1. InPt6Rh (space group C2/m, No. 12): r2SCAN net magnetic moment 0.23 μB per atom